First-principles data

formula & symmetry & case & method & remark & result \\
\hline
Re$_{2}$W & Fmmm & - & DFT (PBEsol) & - & density of electronic states g(E) within roughly 0.2 eV on either side of the Fermi level 0.938 states/eV per atom \\
Nb$_{6}$CN$_{2}$ & P$\bar{3}$m1 & (0001) plane strained biaxially by -1% & AM05 & doubtful: the average over energy may be far from the value at the Fermi level itself, and can even change the other way & density of electronic states g(E) within roughly 0.2 eV on either side of the Fermi level 0.432 states/eV per atom \\
Zr$_{2}$Si$_{3}$C$_{4}$Ge & R3m & - & rev-vdW-DF2 & - & density of electronic states g(E) within roughly 0.2 eV on either side of the Fermi level 0.192 states/eV per atom \\
half-Heusler NiDySb & - & - & RPBE & - & density of electronic states g(E) within roughly 0.2 eV on either side of the Fermi level 4.562 states/eV per atom; mean Fermi velocity ⟨v$_{F}$⟩ 0.279 10⁵ m/s; spin polarization around the Fermi energy -96.06 %; maximum local spin moment 5.047 μ_B \\